DFT results

Within PBE+D3(BJ), LiTi3S6 (P-3m1) is found to have an electronic density of states near the Fermi level (within about 0.2 eV) of 0.359 states/eV per atom.

Within PET-OMat-S (machine-learned potential), B2 AgY is found to have a polycrystalline longitudinal sound velocity of 3.872 km s⁻¹, a speed of sound (shear waves, polycrystal) of 2.035 km s⁻¹ and a Debye temperature ΘD from the average sound velocity of 234.2 K.

Within GFN1-xTB (tight binding), SnGe3Si8 (P3m1, no. 156) ((0001) plane strained biaxially by +1.2%) is found to have an average volume per atom of 24 Å^3/atom.

Within PET-OMat-S (machine-learned potential), MgZn5Sb4 (P-42m) (remark: without LO-TO splitting) is found to have a top zone-centre optical mode of 217 1/cm.